MgCr₄O₈ (F4̄3m), (001) plane strained biaxially by -0.5% by PBE => cell volume per atom 11.1 A^3/atom
MgZn₂O₃ (Imm2), (001) plane strained biaxially by +3% by PBE => cell volume per atom 12.4 A^3/atom
CuCd₂ZnO₄ (Pm) by SevenNet-0 (machine-learned potential) => GH 19.32 GPa, E_VRH 54.44 GPa
Ir₁₁Ni (P6̄m2), at a pressure of 6 GPa by PBE (remark: without LO-TO splitting) => top zone-centre optical mode 258 cm-1
Na3SrYSe4 (P-43m) by HSE06@PBE => theoretical min. direct gap 3.394 eV
SnSi4C5 (R3m), +2% biaxial strain in the (10-10) plane by GFN1-xTB (tight binding) => cell volume per atom 12.0 A^3/atom
Sc₂In₂AlN₅ (R3m) by r2SCAN => theoretical energy gap 1.43 eV
CoPt4Pd3Si8 (Pm) by r2SCAN => cell volume per atom 14.5 A^3/atom